{"compound": "ZnO", "system": "(Ag_Zn–N_O) defect complex, charge +3, spin 1/2, about Cs symmetry, nucleus: Zn with 4 O at 1.91 to 2.00 Å, 4.39 Å from the atom with the most spin, mean of 2 alike", "method": "HSE", "remark": "the isotropic part lacks core polarization", "⁶⁷Zn principal hyperfine coupling constant (smallest in magnitude) [MHz]": 1.79, "intermediate-magnitude principal value of the ⁶⁷Zn hyperfine tensor [MHz]": 2.02, "⁶⁷Zn principal hyperfine coupling constant (largest in magnitude) [MHz]": 2.31}
{"compound": "adsorbed Fe cluster of size n = 2 on Ir(111)", "system": "best structure from the search, no reaction with the substrate", "method": "RPBE", "remark": "the same calculation in r2SCAN+rVV10 missed its lab check", "cluster binding energy per atom vs. separated adatoms on the surface (positive = bound) [eV]": 0.00, "binding energy of one atom to the rest of the adsorbed cluster, relative to an isolated adatom (positive if bound) [eV]": 0.01, "per-atom energy with the bulk metal as zero [eV]": 0.48, "Eb/n relative to isolated gas-phase atoms (positive = bound) [eV]": 3.79}
{"compound": "Mo(C6H6)(CO)3(a) → Mo(C6H6)(CO)2(a) + CO(a) on hydrogen-precovered molybdenum (110) at 11.4 H nm⁻²", "system": "slab cell with a surface area of 1.75 nm²", "method": "r2SCAN+rVV10//rev-vdW-DF2", "remark": "the same calculation in rev-vdW-DF2 missed its lab check on clean surfaces' barriers; the barrier may be too high, as the path starts above the reactants' lowest state; only an estimate, as no saddle converged", "forward activation barrier from the adsorbed reactant [eV]": 0.89, "transition-state energy referenced to the vapour-phase reactant [eV]": -4.20, "difference in gas-referenced transition-state energy between the covered and clean surfaces (covered − clean) [eV]": 1.18}
{"compound": "zinc blende SiGe", "system": "point defect Hg_Si, an ordered alloy, charge -1, spin 1/2, about Cs symmetry, nucleus: Ge with 4 Si at 2.39 to 2.40 Å, 3.82 Å from the atom with the most spin", "method": "HSE", "remark": "sensitive to the k-mesh; the isotropic part lacks core polarization", "germanium-73 hyperfine tensor eigenvalue closest to zero [MHz]": -5.17, "⁷³Ge A-tensor principal component (second largest in magnitude) [MHz]": -5.37, "principal component of A(⁷³Ge) with the largest absolute value [MHz]": -11.0}
{"compound": "*Al(CH3)F → *Al(CH3) + *F over Pt(111)", "method": "RPBE//rev-vdW-DF2", "remark": "a bond is so stretched that an adsorbate may be little more than its pieces", "forward activation barrier from the adsorbed reactant [eV]": 1.83}
{"compound": "substitutional carbon (C_O) with additional fluorine near the a-Al2O3/a-InGaZnO4 heterointerface", "system": "a-InGaZnO4 side of interface 1, d = 2.8 Å", "method": "r²SCAN", "remark": "one site in one model; includes a wider rearrangement of the stack; an unsure charge correction; not checked against measurements", "F dissociation energy to interstitial F 6.3 Å into a-InGaZnO4, EF at the VBM of a-InGaZnO4 [eV]": 0.82, "binding energy of F relative to interstitial F at 6.3 Å into the amorphous InGaZnO4, positive for bound, EF at the a-InGaZnO4 midgap [eV]": 0.82, "F binding energy relative to interstitial F 6.3 Å into a-InGaZnO4, positive if bound, EF at the CBM of a-InGaZnO4 [eV]": 0.82}
{"compound": "Co_5 on clean distorted-cubic TaN(100)", "system": "best structure from the search, no reaction with the substrate", "method": "r2SCAN+rVV10", "remark": "this method missed its lab check; the intact adatom is only metastable; the slab's magnetism may be an artefact; a soft, vacancy-free slab, unlike the real crystal", "cluster binding energy per atom vs. separated adatoms on the surface (positive = bound) [eV]": 0.80, "binding energy of one atom to the rest of the adsorbed cluster, relative to an isolated adatom (positive if bound) [eV]": 1.35}
{"compound": "reaction Ni(iPr-amd)2* → Ni(iPr-amd)* + iPr-amd* on Ni/Si-terminated NiSi(111) precovered with 3.9 CH3 per nm²", "system": "1.54 nm² cell, iPr-amd: N,N'-diisopropylacetamidinate", "method": "rev-vdW-DF2", "remark": "this method missed its lab check on clean surfaces' barriers; the surface itself rearranges; the layer rearranges into a higher form than its reference, and a lower one may exist; a lower path may have been missed; any barrier to entering the layer is left out", "transition-state energy referenced to the vapour-phase reactant [eV]": -0.76}
{"compound": "the gas-phase dissociative electron attachment e⁻ + Hf(NHtBu)(OMe)3 → Hf(NHtBu)(OMe)2⁻ + OCH3", "method": "r2SCAN-D4//ωB97X-D3(BJ)", "remark": "not checked against measurements", "minimum energy thermochemically required for the reaction at 0 K [eV]": 4.71}
{"compound": "H2O adsorbed on Rh(111) precovered with 11.9 F per nm²", "system": "1.01 nm² cell", "method": "rev-vdW-DF2", "remark": "this method missed its lab check on clean surfaces", "energy of adsorption (negative = exothermic) [eV]": -1.51, "weakening of adsorption relative to the clean surface (positive if weaker) [eV]": -1.00}
{"compound": "net reaction TiI4(g) + 6SiH3Cl(g) = TiSi2(s) + SiI4(g) + 3SiH2Cl2(g) + 6H2(g)", "method": "ωB97M(2) with measured sublimation enthalpies and rev-vdW-DF2's formation energy of the solid", "remark": "the same calculation in ωB97M-V missed its lab check", "enthalpy of reaction at 298 K [eV]": -0.72}
{"compound": "uncovered amorphous InGaZnO4 surface", "system": "one impact of a neutral 5 eV F atom, θ = 0°, aim point 0.1 Å from the topmost In atom, impact parameters 1.69 Å to O at the top and 0.10 Å to In at 1.2 Å below the top, T = 0 K, at peak force on the projectile", "method": "RPBE on r2SCAN geometries", "remark": "not checked against measurements; one trajectory, not a mean; a learned potential made the glass", "potential energy U, with U = 0 for the slab at rest and the projectile infinitely far away [eV]": 4.05}
{"compound": "ZrO2:Al (12.5 cat%) in the monoclinic P21/c phase with compensating V_O on 3.12% of sites", "system": "in-plane cell vectors of the polar phase's (111) plane scaled by +2% biaxial strain, own orientation of lowest energy, one special quasi-random Zr28Al4O62 cell", "method": "r2SCAN+rVV10", "remark": "not checked against measurements", "theoretical Eg (counting any defect levels) [eV]": 4.0}
{"compound": "uncovered GaN(10-10)", "system": "gain peak (mostly the antisymmetric C-H stretch of CH3 bonded to N; the 2nd highest in wavenumber of 3 such) in the infrared difference spectrum (after less before, reacting groups only, field normal to the surface, 20 cm-1 line width) of the step Hf(NMe2)4 → Hf(NMe2)3* + NMe2*, 1.0 nm² per periodic cell", "method": "r2SCAN+rVV10", "remark": "not checked against measurements; the product may have lower forms", "increase in infrared intensity per cell (equivalent single line of the same height) [km/mol]": 14}
{"compound": "a Ga vacancy near the interface of SiO2 on GaN(1-100)", "system": "1.5 Å into the GaN from interface 2, at a site bonded to 4 N, Fermi level at the VBM of GaN, against α-Ga", "method": "HISS", "remark": "one site in one model; a hybrid's energy for a metal is a doubtful reference; not checked against measurements", "formation energy of the defect with charge q = 0 [eV]": 7.67, "formation energy of the defect with charge q = -1 [eV]": 9.46, "formation energy of the defect with charge q = -2 [eV]": 11.66}
{"compound": "polar orthorhombic (Pca21) ZrO2 with Mg on 3.12% of the cation sites and W on 3.12% of the cation sites", "system": "stress-free, one quasi-random Zr30MgWO64 cell, uniform polarization reversal with the polar and spacer layers swapping roles", "method": "HSE06 on r2SCAN+rVV10 geometries", "remark": "the band's highest image may be no saddle; another path to the same state is lower", "theoretical Eg (at the transition state) [eV]": 4.5}
{"compound": "HfZrO4", "space_group": "Pc", "system": "La on Zr's site next to W on Hf's site, polar orthorhombic phase, Hf and Zr in alternate (001) planes, charge -1, spin 1, about C1 symmetry, nucleus: Hf with 7 O at 2.02 to 2.26 Å, 3.47 Å from the atom with the most spin", "method": "r2SCAN on HSE06 geometries", "site spin magnetisation (Voronoi-cell integration) [electrons]": 0.004}
{"compound": "α-BeO", "system": "interstitial Ru (Ru_i) diffusion, path: the lowest for long-range travel within one plane, charge +1", "method": "HSE", "remark": "a rival form or path lies close; not checked against measurements", "pressure derivative of the migration barrier, dE_m/dP [Å³]": -0.8}
{"compound": "otherwise H-covered Si(111)", "system": "band of the antisymmetric deformation of SiH3 bonded to Si (2 modes per cell) at the reacting site after the step Si2H6(g) → Si2H5* + H* (at two neighbouring top atoms (bare Si and bare Si)), 1.2 nm² cell", "method": "r2SCAN+rVV10", "remark": "not checked against measurements; the product may have lower forms", "absolute IR intensity A per cell (E-field perpendicular to the surface) [km/mol]": 40}
{"compound": "GaAs", "system": "(As_Ga–N_As) defect complex, charge 0, C3v symmetry, local vibrational mode: the 2nd highest of 2", "method": "r²SCAN", "remark": "may lie within the host's longitudinal optical band", "harmonic frequency [cm-1]": 294, "harmonic frequency calculated in the 64-atom host supercell with one k-point [cm-1]": 302, "harmonic frequency ω with nitrogen-15 substituted for the defect's nitrogen-14 atom [cm-1]": 292}
{"compound": "monoclinic ZrO2", "space_group": "P21/c", "system": "La on Zr's site next to N on O's site, charge +3, spin 1/2, on the O site with 3 Zr at a mean 2.09 Å, about C1 symmetry, nucleus: Zr with 7 O at 2.02 to 2.30 Å and 1 N at 2.58 Å, 2.58 Å from the atom with the most spin", "method": "PBEsol on HSE06 geometries", "remark": "the sign means little, as η is near 1", "e²qQ/h (⁹¹Zr) [MHz]": -36.2}
{"compound": "bare hexagonal La2O3(0001)", "system": "band of the rock of CH3 bonded to Si (the higher in wavenumber of 2 such; 2 modes per cell) at the reacting site after the step SiMe3(NMe2) → SiMe3* + NMe2*, 1.2 nm² cell", "method": "r2SCAN+rVV10", "remark": "not checked against measurements; the product may have lower forms", "absolute IR intensity A per cell (E-field perpendicular to the surface) [km/mol]": 0.5}
{"compound": "Al3Sc", "space_group": "Pm-3m", "system": "L12 phase, under P = −2 GPa, tensile loading along [111], remaining stress components relaxed, stress and strain referred to the hydrostatic state", "method": "r²SCAN", "true axial stress σt under 15% tensile strain [GPa]": 14.0, "true axial stress σt under 17.5% tensile strain [GPa]": 14.2, "true axial stress σt under 20% tensile strain [GPa]": 14.1, "true axial stress σt under 22.5% tensile strain [GPa]": 13.9}
{"compound": "α-cristobalite SiO2(101) with a single-silanol surface concentration of 4.9 × 10¹⁴ cm⁻²", "system": "reaction Zr-O-H* + SiH3(NiPr2) → Zr-O-SiH3* + HNiPr2 (next cycle's ligand exchange; following O-H* + ZrCl4 → O-ZrCl3* + HCl and then O-ZrCl3* + H2O → O-ZrCl2(OH)* + HCl and then O-ZrCl2(OH)* + H2O → O-ZrCl(OH)2* + HCl and then O-ZrCl(OH)2* + H2O → O-Zr(OH)3* + HCl; the grafted Zr is bonded to one O and one OH of the surface), A_cell = 1.63 nm²", "method": "r2SCAN+rVV10", "post-reaction bond distance R(Si-O) of the newly formed bond [Å]": 1.65, "post-reaction bond distance R(H-O) of the newly formed bond [Å]": 0.97}
{"compound": "initially bare Nb(110), after adsorbing 6.5 I per nm²", "system": "0.92 nm² cell", "method": "r2SCAN+rVV10", "initial mean Bader charge of surface Nb later bonded to 1 added I [e]": -0.10, "q_Nb from Bader analysis, averaged over surface Nb with 1 bonded added I, after modification [e]": 0.17, "starting mean length of the surviving Nb–Nb back bonds at surface Nb to which 1 added I will be bonded [Å]": 2.827, "mean bond distance from surface Nb carrying 1 added I to its back-bonded Nb neighbours, intact bonds, after modification [Å]": 2.828}
{"compound": "SiH3 on the Ni-terminated (100) surface of δ-Ni2Si (axes b < a < c) bearing 7.6 CH3 species per nm²", "system": "slab cell with a surface area of 1.05 nm²", "method": "r2SCAN+rVV10//rev-vdW-DF2", "remark": "the same calculation in rev-vdW-DF2 missed its lab check on clean surfaces; the search may have missed a lower arrangement of the layer", "formation energy (reference species: SiH4(g), H2(g)) [eV]": -0.42, "weakening of adsorption relative to the clean surface (positive if weaker) [eV]": 1.78}
{"compound": "an isolated pair of neutral Lu and Ta atoms", "system": "lowest electronic state found, head-on collision, by centre-of-mass energy", "method": "scalar-relativistic PBE0", "remark": "not checked against measurements; lacks spin-orbit coupling, which matters here", "minimum interatomic separation R_min in a collision at 1 eV [Å]": 1.955, "minimum interatomic separation R_min in a collision at 3 eV [Å]": 1.845, "minimum interatomic separation R_min in a collision at 10 eV [Å]": 1.652, "minimum interatomic separation R_min in a collision at 30 eV [Å]": 1.442, "minimum interatomic separation R_min in a collision at 100 eV [Å]": 1.189}
{"compound": "cubic diamond (C)", "system": "point defect Pt_C, charge -1, spin 3/2, about Td symmetry, nucleus: C with 4 C at 1.52 to 1.55 Å, 3.94 Å from the atom with the most spin, mean of 12 alike", "method": "r2SCAN on HSE06 geometries", "remark": "in a test radical the isotropic part was over 25% off the all-electron value", "isotropic ¹³C hyperfine coupling constant [MHz]": 15.3, "dipolar part of the ¹³C hyperfine interaction, (A∥ − A_iso)/2 [MHz]": 1.23}
{"compound": "(Sr,Nb)-codoped HfO2 in the non-polar Pbcn phase, with Sr on 3.12% and Nb on 6.25% of cation sites", "system": "fully relaxed Hf29Nb2SrO64 supercell, one special quasi-random structure", "method": "HSE06 on r2SCAN+rVV10 geometries", "remark": "not checked against measurements", "shift of the highest occupied level from its position in the polar Pca2_1 phase, using anion alignment [eV]": -0.28, "anion-aligned conduction band edge, with the polar Pca21 phase's conduction band edge as zero [eV]": 0.24}
{"compound": "clean InN(0001)-2×2 with In adatoms", "system": "reaction N2H4(g) → NH2* + NH2* (dissociative adsorption; NH2 goes to the In rest atom and NH2 to the In adatom) at an adatom and the nearest rest atom (bare In and bare In), 1.30 nm² cell", "method": "HSE06-D3(BJ)//r2SCAN+rVV10", "remark": "r2SCAN+rVV10 missed its lab check on barriers; a structure isn't fully relaxed; its electronic state is in doubt", "energy barrier measured from the adsorbed state [eV]": 1.48, "transition-state energy relative to the separated reactants [eV]": -0.53, "energy barrier of the reverse step [eV]": 3.08}
{"compound": "interstitially incorporated Nb in amorphous ZrB2", "system": "initial guess: largest voids, structure relaxed, mean across sites", "method": "PBEsol on r2SCAN geometries", "remark": "not checked against measurements; a learned potential made the glass", "solution energy with bulk niobium as the reference state [eV]": 0.26}
{"compound": "Ag3Sn", "space_group": "Pmmn", "system": "D0a, axes ordered b < c < a, [001] tension with all other stress components relaxed to zero", "method": "RPBE", "true axial stress σt under 15% tensile strain [GPa]": 3.54}